{"formula": "NaRhSi", "sg": "No. 62", "xc": "DFT-r2SCAN", "crystal density [g/cm3]": 5.24, "formation energy ΔE_cp relative to the most competing phases [meV/atom]": 104, "E_coh [eV per atom]": 4.23, "density of states at the Fermi level [per eV per atom]": 0.30}
{"formula": "Ba₇Al₂Bi", "sg": "No. 36", "xc": "DFT-r2SCAN", "crystal density [g/cm3]": 4.13, "formation energy ΔE_cp relative to the most competing phases [meV/atom]": 67, "E_coh [eV per atom]": 2.72}
{"formula": "BiFeF₄", "sg": "No. 126", "xc": "DFT-r2SCAN", "crystal density [g/cm3]": 5.36, "formation energy ΔE_cp relative to the most competing phases [meV/atom]": 191, "E_coh [eV per atom]": 3.90}
{"formula": "monoclinic Gd₂MoO₆", "xc": "r2SCAN+rVV10", "crystal density [g/cm3]": 7.16, "formation energy ΔE_cp relative to the most competing phases [meV/atom]": -58, "E_coh [eV per atom]": 6.72}
{"formula": "NaYP₂S₆", "sg": "No. 4", "case": "no spin", "xc": "r2SCAN+rVV10", "crystal density [g/cm3]": 2.84, "E_coh [eV per atom]": 4.19}
{"formula": "Ir₁₃O₂₆(O₂)", "sg": "No. 10", "xc": "DFT-r2SCAN", "crystal density [g/cm3]": 11.12, "formation energy ΔE_cp relative to the most competing phases [meV/atom]": 37, "E_coh [eV per atom]": 5.07, "density of states at the Fermi level [per eV per atom]": 0.49}
{"formula": "Cs₈Sn₇TeI₈O₄₈", "sg": "No. 143", "xc": "DFT-r2SCAN", "crystal density [g/cm3]": 4.74, "formation energy ΔE_cp relative to the most competing phases [meV/atom]": 67, "E_coh [eV per atom]": 3.56}
{"formula": "ordered Sn₀.₅Si₀.₅S₂", "sg": "No. 82", "xc": "DFT-r2SCAN", "crystal density [g/cm3]": 2.98, "formation energy ΔE_cp relative to the most competing phases [meV/atom]": 33, "E_coh [eV per atom]": 3.88}
{"formula": "Zr₃Au₄Sn₄", "sg": "No. 71", "xc": "DFT-r2SCAN", "crystal density [g/cm3]": 10.77, "formation energy ΔE_cp relative to the most competing phases [meV/atom]": 226, "E_coh [eV per atom]": 4.24, "density of states at the Fermi level [per eV per atom]": 0.48}
{"formula": "Ta₇Nb₂Au₄C₆", "sg": "No. 10", "xc": "DFT-r2SCAN", "crystal density [g/cm3]": 14.53, "E_coh [eV per atom]": 7.21, "density of states at the Fermi level [per eV per atom]": 0.341}
{"formula": "Si5O4N4", "sg": "Pca21", "xc": "DFT-r2SCAN", "crystal density [g/cm3]": 2.78, "formation energy ΔE_cp relative to the most competing phases [meV/atom]": 4, "E_coh [eV per atom]": 6.24}
{"formula": "V₂MoC₃", "sg": "No. 12", "xc": "DFT-r2SCAN", "crystal density [g/cm3]": 6.88, "formation energy ΔE_cp relative to the most competing phases [meV/atom]": 145, "E_coh [eV per atom]": 6.61, "density of states at the Fermi level [per eV per atom]": 0.56}
{"formula": "Ca3MnN3", "sg": "P63/m", "xc": "DFT-r2SCAN", "crystal density [g/cm3]": 3.25, "formation energy ΔE_cp relative to the most competing phases [meV/atom]": 24, "E_coh [eV per atom]": 4.43}
{"formula": "Mo₆CTe₈", "sg": "No. 148", "xc": "DFT-r2SCAN", "crystal density [g/cm3]": 7.01, "E_coh [eV per atom]": 4.22}
{"formula": "Na₇GdBe₈AlO₄(AsO₄)₇", "sg": "No. 5", "xc": "DFT-r2SCAN", "crystal density [g/cm3]": 3.55, "formation energy ΔE_cp relative to the most competing phases [meV/atom]": 44, "E_coh [eV per atom]": 5.01}
{"formula": "KW6Te8", "sg": "R-3", "xc": "DFT-r2SCAN", "crystal density [g/cm3]": 8.98, "formation energy ΔE_cp relative to the most competing phases [meV/atom]": 73, "E_coh [eV per atom]": 4.63, "density of states at the Fermi level [per eV per atom]": 0.35}
{"formula": "Sr₃Au₄Al₄", "sg": "No. 217", "xc": "DFT-r2SCAN", "crystal density [g/cm3]": 7.46, "formation energy ΔE_cp relative to the most competing phases [meV/atom]": 2, "E_coh [eV per atom]": 3.73, "density of states at the Fermi level [per eV per atom]": 0.76}
{"formula": "ordered SnSb₀.₅As₀.₅", "sg": "No. 166", "xc": "r2SCAN+rVV10", "crystal density [g/cm3]": 6.76, "E_coh [eV per atom]": 3.16, "density of states at the Fermi level [per eV per atom]": 0.43}
{"formula": "AgIr(SO₄)₂", "sg": "No. 12", "xc": "DFT-r2SCAN", "crystal density [g/cm3]": 5.42, "formation energy ΔE_cp relative to the most competing phases [meV/atom]": -4, "E_coh [eV per atom]": 4.30}
{"formula": "Mg₇Sn₉F₄₈", "sg": "No. 148", "xc": "DFT-r2SCAN", "crystal density [g/cm3]": 4.05, "formation energy ΔE_cp relative to the most competing phases [meV/atom]": 14, "E_coh [eV per atom]": 4.39}
{"formula": "Ba₉Ga₈C₄₈", "sg": "No. 187", "xc": "r2SCAN+rVV10", "crystal density [g/cm3]": 4.01, "formation energy ΔE_cp relative to the most competing phases [meV/atom]": 22, "E_coh [eV per atom]": 6.56, "density of states at the Fermi level [per eV per atom]": 0.27}
{"formula": "CsRb₃MgBr₆", "sg": "No. 167", "xc": "r2SCAN+rVV10", "crystal density [g/cm3]": 3.74, "E_coh [eV per atom]": 3.20}
{"formula": "CaLuYO₄", "sg": "No. 62", "xc": "DFT-r2SCAN", "crystal density [g/cm3]": 6.47, "formation energy ΔE_cp relative to the most competing phases [meV/atom]": 41, "E_coh [eV per atom]": 6.77}
{"formula": "ZrAl₄C₄", "sg": "No. 164", "xc": "DFT-r2SCAN", "crystal density [g/cm3]": 3.86, "formation energy ΔE_cp relative to the most competing phases [meV/atom]": 20, "E_coh [eV per atom]": 6.00, "density of states at the Fermi level [per eV per atom]": 0.08}